Simulation summary

| formula | symmetry | case | theory | remark | result |
|---|---|---|---|---|---|
| rhodium aluminide (RhAl) | Pm-3m | freestanding NW (wire axis ∥ [110], D = 0.98 nm), periodic Al₁₂Rh₁₂ cell of 24 atoms, current parallel to the wire, at 300 K | RPBE on rescaled r2SCAN geometries | not checked against measurements | ballistic conductance 5.76 G₀; ballistic conductance per unit cross-sectional area 0.577 ×10¹⁵ S/m²; specific ballistic conductance (G/A) divided by its bulk value 1.38; conductivity normalised by its bulk value at the same constant τ 1.04 |
| SiGe (F-43m) with Sb on 3.7% of the Ge sites (8.7×10²⁰ cm⁻³) | - | ordered alloy, periodic array of neutral dopants, at the undoped r2SCAN lattice, no spin-orbit coupling | TASK on r2SCAN geometries | the same calculation in HSE06 missed its lab check | Fermi level position with respect to the valence band edge (EF − Ev) 1.333 eV; electron Drude effective mass 0.362 m₀; bare plasma frequency ωp 1.82 eV |
| Nb₅N₆ | P6₃/mcm | r2SCAN-optimized geometry | r2SCAN + spin-orbit coupling + Boltzmann transport with a constant relaxation time | the same calculation in r2SCAN missed its lab check on Hall coefficients for a constant mean free path; a component's sign depends on the scattering that is assumed | weak-field ordinary Hall coefficient at 295 K with the magnetic field along the a axis -7.13 ×10⁻¹⁰ m³/C; 295 K low-field ordinary Hall coefficient (B along c, electrons negative, holes positive) -2.29 ×10⁻¹⁰ m³/C; ordinary Hall effect (OHE) coefficient averaged over orientations at 295 K (weak field, negative for electrons) -5.52 ×10⁻¹⁰ m³/C |
| Ta | Im-3m | interstitial H, most stable site, H next to 4 Ta | DFT (r2SCAN) | - | closest H-Ta contact 1.92 Å; shortest distance from H to any Ta site of the undistorted host lattice 1.85 Å |
| As in place of one Si atom 1.5 Å below the Si-terminated IrSi(011) surface | - | axes b < a < c | rev-vdW-DF2 | this method missed its lab check on pure metals; reference state: a whole plane shifted sideways, so it may depend on the slab's size | segregation energy E_seg with respect to the same type of site at a depth of 4.5 Å (negative if this site is favoured) -0.01 eV |
| AlN(10-10), with one NH2 on each top Al and one H on each top N, after replacing 2.2 NH2 per nm² by Cl | - | reaction NH2(surface) + 1/2 Cl2(g) → Cl(surface) + 1/2 N2(g) + H2(g), lateral cell area of 0.93 nm² | HSE06//r2SCAN+rVV10 | not checked against measurements | average reaction energy from zero to this coverage -0.91 eV |
| NH₂- and NH-containing a-Si₃N₄ in a rearranged atomic configuration | - | one impact of a neutral 15 eV Ar atom, incident along the normal, aimed at a point 0.1 Å from the highest Si atom, on a line that passes 0.60 Å from H 0.7 Å above the top and 0.66 Å from N at the top, slab at 0 K | r2SCAN molecular dynamics | not checked against measurements; the total energy wasn't well conserved; one trajectory, not a mean; a learned potential made the glass | reflected Ar kinetic energy 3.01 eV; reflected Ar energy as a percentage of its incident energy 20.0 % |
| molybdenum (Mo) | Im-3m | freestanding NW (wire axis ∥ [100], D = 0.62 nm), 6 atoms per unit cell, T = 300 K, transport along the wire axis | PBEsol on rescaled r2SCAN geometries | not checked against measurements; very sensitive to the Fermi level | ballistic conductance 3.88 G₀; ballistic conductance per unit cross-sectional area 1.02 ×10¹⁵ S/m²; specific ballistic conductance (G/A) divided by its bulk value 0.780; conductivity normalised by its bulk value at the same constant τ 0.440 |
| amorphous In-Ga-Zn oxide (In:Ga:Zn = 3:1:2) | - | Ga atom (bonded to 4 O; 3.64 Å from the defect) at an O vacancy (charge +2; the missing O was bonded to 2 In and 1 Zn; nearest metals Zn at 2.0 Å, In at 2.3 Å, In at 2.6 Å, Ga at 3.2 Å and Zn at 3.3 Å) | DFT (r2SCAN) | not checked against measurements; a learned potential made the glass; without the cell's charged background, about 0.2 eV higher per unit of positive charge; with the core hole its sign may differ | initial-state Ga 1s binding energy relative to the average for gallium in the defect-free film 0.26 eV; defect-induced initial-state shift in the Ga 1s binding energy of the same atom 0.23 eV |
| Ir | Fm-3m | free-standing 4 nm thick (111) film, 18 atomic layers, 300 K, current along [10-1] | PBEsol on rescaled r2SCAN geometries | not checked against measurements; a lower magnetic state may have been missed | ballistic-limit G/W 91.7 G₀/nm; ballistic conductance per unit cross-sectional area 1.78 ×10¹⁵ S/m²; specific ballistic conductance (G/A) divided by its bulk value 0.872; conductivity normalised by its bulk value at the same constant τ 0.739 |
| diamond cubic silicon | - | Zn-C pair (Zn(Si)–Cᵢ), charge -1, spin 1/2, about C2v symmetry, nucleus: Si with 4 Si at 2.34 to 2.36 Å, 5.2 Å from the atom with the most spin, mean of 4 alike | hybrid DFT (HSE06) | a lower, rearranged state exists; the isotropic part lacks core polarization | isotropic ²⁹Si hyperfine parameter A_iso -15.9 MHz; ²⁹Si anisotropic HFCC A_aniso (A∥ = A_iso + 2A_aniso) -1.37 MHz |
| HfO₂/Ge(001) | - | O atom (bonded to 3 Hf at 2.16 to 2.23 Å; 1.5 Å into the amorphous HfO2 from the interface) in a stack | hybrid DFT (HSE06) | one small model of the interface | q_O (IAO, ground state) -0.88 e |
| Pd–Ba pair (neutral atoms, isolated) | - | lowest electronic state found, relative to the separated-atom limit | scalar-relativistic ωB97M-V | not checked against measurements | energy relative to the separated atoms at R = 0.8 Å 699.2 eV; energy relative to the separated atoms at R = 0.9 Å 440.4 eV; energy relative to the separated atoms at R = 1 Å 273.6 eV; energy relative to the separated atoms at R = 1.1 Å 169.8 eV; energy relative to the separated atoms at R = 1.2 Å 105.9 eV; energy relative to the separated atoms at R = 1.3 Å 66.34 eV |
| tetragonal P4mm PbTiO₃(001) ferroelectric capacitor with Pt(001) electrodes under short-circuit boundary conditions | - | 17 cation planes thick, ending in PbO, at -3% biaxial strain, fcc Pt strained to fit the film, abrupt single-domain model, planes counted from the interface that the polarization points away from | r2SCAN+rVV10 | not checked against measurements | layer-averaged cation Bader charge (cation layer 7) 1.43 e; layer-averaged cation Bader charge (cation layer 8) 2.26 e; layer-averaged cation Bader charge (cation layer 9) 1.43 e; layer-averaged cation Bader charge (cation layer 10) 2.26 e; layer-averaged cation Bader charge (cation layer 11) 1.43 e; layer-averaged cation Bader charge (cation layer 12) 2.26 e |
| non-crystalline In-Ga oxide of metal composition In:Ga = 3:1 | - | O atom (of a hydroxyl; neighbours In at 2.10 Å (which has 5 O), In at 2.24 Å (6 O); H at 0.982 Å; 0.98 Å from the defect) at interstitial H (charge -1; as a hydroxyl; nearest metals In at 2.5 Å, In at 2.5 Å, In at 2.8 Å, In at 3.0 Å and In at 3.1 Å) | DFT (r2SCAN) | not checked against measurements; a learned potential made the glass; it may ionize in a larger cell; metals trap two of the electrons, and in HSE06 such forms are almost never as stable as charge +1; includes a lasting rearrangement of the glass; without the cell's charged background, about 0.2 eV higher per unit of positive charge; with the core hole its sign may differ | initial-state O 1s binding energy relative to the average for oxygen in the defect-free film 0.06 eV; defect-induced initial-state shift in the O 1s binding energy of the same atom 0.38 eV |
| bare RuAl(110) surface | - | surface Ru atom (bonded to 6 Al and 4 Ru, and to O of the adsorbate; level with the adsorbate-free surface's top heavy atom; one of 2 alike) beside reacted RuO4 (split into O2Ru (on Al and Ru) and 2 × O (on Al and Ru)), surface coverage 1.00 nm⁻² | RPBE ΔSCF on r2SCAN+rVV10 geometries | its lab check passed, but had no case like this; its calibration, in a metal, may not carry over; other products may be lower | Ru 3d5/2 binding energy (referenced to the Fermi level, calibrated to one measured line) 279.00 eV |
| amorphous HfO2 with 6.7 OH per nm² | - | surface O atom (bonded to H and 2 Hf; donating an H bond to O; 2.6 Å below the surface's top heavy atom) | PBEsol ΔSCF on r2SCAN+rVV10 geometries | its lab check passed, but had no case like this; one small patch, and a learned potential made the glass | O 1s photoelectron peak position on a vacuum-referenced binding-energy scale calibrated with one experimental line 535.43 eV; ΔEB(O 1s) relative to the substrate line 0.92 eV |
| Ga₂O₃ in the amorphous state | - | Ga atom (bonded to 4 O at 1.83 to 1.86 Å), defect-free, melt-quenched sample 3 | LAK on r2SCAN geometries | such values missed their lab check; a learned potential made the glass | ⁷¹Ga quadrupole coupling constant (C_Q) 28.0 MHz |
| amorphous In-Ga-Zn oxide (In:Ga:Zn = 5:1:6) | - | Zn atom (bonded to 4 O; 3.24 Å from the defect) at an O vacancy (charge +2; the missing O was bonded to 2 In and 2 Zn; nearest metals Zn at 2.3 Å, In at 2.4 Å, Zn at 2.5 Å, In at 2.6 Å and Zn at 3.0 Å) | LAK on r2SCAN geometries | such values missed their lab check; a learned potential made the glass | zinc-67 quadrupolar coupling C_Q 23.6 MHz |
| the gas-phase silylation Pt(CH3)2(CO)2 + SiH4 → Pt(SiH3)(CH3)(CO)2 + CH4 | - | - | PBE0-D3(BJ)//ωB97X-D3(BJ) | not checked against measurements | enthalpy of the singlet transition state for step 2 of 2 relative to the separated reactants at 298 K 85.1 kJ/mol |
| non-crystalline In-Ga oxide of metal composition In:Ga = 1:5 | - | O atom (bonded to 2 In and 2 Ga at 1.96 to 2.32 Å), defect-free, melt-quenched sample 1 | DFT (r2SCAN) | such values missed their lab check; a learned potential made the glass | electric quadrupole coupling constant C_Q of the O-17 nucleus 1.29 MHz; η (EFG) 0.45 |
| a-SiOCN containing 11 at.% H (Si₄₀O₄₀N₁₈C₁₀H₁₄ cell) | - | reaction Si-N + HF → Si-F + H-N of one molecule with one Si-N bond, for one 1.75 Å Si–N linkage singled out for a low-lying reaction product, its attacked Si joined to 2 O and 2 N and its outgoing N bridging 3 Si at 125° and 126° to the linkage | r2SCAN+rVV10 | this method missed its lab check on reaction energies; the glass is a bond-switching model | reaction free energy (25 °C, 1 bar of each gas) -1.21 eV; reaction free energy (400 °C, 1 bar of each gas) -0.64 eV; reaction free energy (900 °C, 1 bar of each gas) 0.09 eV |
| gaseous SiCl4(PMe3) | - | name: tetrachloro(trimethylphosphine)silicon | ωB97M-V//ωB97X-D3(BJ) | - | Cl 3p character of the added electron's orbital in the geometry-optimised anion 31 %; Si 3s character of the added electron's orbital in the geometry-optimised anion 31 %; Si 3p character of the added electron's orbital in the geometry-optimised anion 17 %; P 3p character of the added electron's orbital in the geometry-optimised anion 7 %; P 3s character of the added electron's orbital in the geometry-optimised anion 4 %; contribution from outside the free atoms' occupied shells to the extra electron's orbital in the optimised anion 5 % |
| oxygen interstitial near the heterointerface of an amorphous SiO₂ film on amorphous InGaZnO₄ | - | 2.9 Å into the amorphous InGaZnO4 from interface 2, bonded to 2 O + 1 Zn at charge +2, bonded to 1 In + 1 Si + 2 Zn at charge -2 | DFT (r2SCAN) | one site in one model; a metastable level in HSE06; the glass itself may hold the carrier; its depth differs with its charge; the same calculation in HSE06 missed its lab check | 0/-1 CTL referenced to the VBM of amorphous InGaZnO₄ 1.16 eV |